{"formula": "atomic H adsorbed on Si-terminated CoSi2(111) precovered with 3.4 acac per nm²", "case": "1.49 nm² cell, acac: acetylacetonate", "xc": "rev-vdW-DF2", "remark": "the surface itself rearranges; the layer rearranges into a lower form than its reference", "q_ads (Bader) [e]": -0.28, "work function shift upon adsorption [eV]": -0.03, "largest harmonic frequency of the adsorbed species [cm^-1]": 1910}
{"formula": "Sr-doped polar orthorhombic HfO2 (Pca2₁) with Sr on 6.25% of cation sites and charge-compensating vacancies on 3.12% of O sites", "case": "(111)-oriented film at 0% epitaxial strain, biaxial, one Hf30Sr2O62 special quasirandom structure, uniform switching through the t-phase", "xc": "r2SCAN+rVV10", "remark": "this method missed its lab check; the tetragonal structure is distorted; real films switch at far lower fields", "Ec,int from the path's maximum slope, forward direction [MV/cm]": 16.4, "Ec,int from the path's maximum slope, backward direction [MV/cm]": 9.1}